First-principles data

Crystal & Symmetry & System & Method & Remark & Result \\
\hline
Rb2Ra2S3 & C2/m & - & PET-MAD-S 1.6 (machine-learned potential) & - & θ_D from elastic constants 156.0 K \\
tetragonal barium tin sulfide BaSn2S3 & I4/mmm, No. 139 & - & DFT-r2SCAN & - & calculated E_g 0.60 eV \\
cubic lithium copper arsenide Li2CuAs & F-43m, No. 216 & - & PET-OMat-S (machine-learned potential) & - & E_f -0.49 eV atom⁻¹ \\
monoclinic AgBS2 & C2/c, No. 15 & under biaxial strain of -3% in the (001) plane & r2SCAN+D3(BJ) & doubtful: it relaxed to a cell whose proportions differ from the given one's by over 8%; without LO-TO splitting & highest phonon wavenumber at q = 0 (without LO–TO splitting) 814 cm^-1 \\
orthorhombic Au3Cu5 intermetallic & Cmmm, No. 65 & at p = 6 GPa & DFT-r2SCAN & without LO-TO splitting & highest phonon wavenumber at q = 0 (without LO–TO splitting) 224 cm^-1 \\
tetragonal calcium magnesium hydride CaMg2H6 & P4/mmm, No. 123 & under biaxial strain of +0.8% in the (110) plane & TASK & - & calculated E_g 4.18 eV \\
Na2Li2SnO4 & C2/m & +1.5% uniaxial strain along [100] & DFT-PBEsol & - & energy difference ΔE with respect to the unstrained lattice 0.883 meV/atom; axial stress under uniaxial loading (tensile positive) 1.593 GPa \\
SrTi2N3 & Immm & - & DFT-r2SCAN & - & average DOS within approximately ±0.2 eV of the Fermi level 0.351 states/eV per atom; ħω_p (directional average) 2.872 eV; mean ρ_0 × λ over crystal directions 21.72 10⁻¹⁶ Ω m² \\
monoclinic sodium thallium cadmium selenide NaTlCdSe2 & C2/m, No. 12 & - & TPSSh & - & calculated minimum vertical band gap 1.527 eV \\
Pd3In & Pm-3m & -0.8% uniaxial strain along [110] & DFT-PBEsol & - & average DOS within approximately ±0.2 eV of the Fermi level 0.825 states/eV per atom; mean Fermi velocity ⟨v_F⟩ 3.516 10⁵ m/s; energy difference ΔE with respect to the unstrained lattice 0.387 meV/atom; axial stress under uniaxial loading (tensile positive) -1.088 GPa \\
tetragonal calcium platinum hydride Ca2PtH4 & I4/mmm, No. 139 & - & DFT-r2SCAN & - & CBM effective mass 0.18 m_e \\
trigonal scandium telluride Sc2Te & P-3m1, No. 164 & - & DFT-r2SCAN & - & ab-plane ρ × λ 15.78 10⁻¹⁶ Ω m²; ρ × λ parallel to the c axis 18.62 10⁻¹⁶ Ω m² \\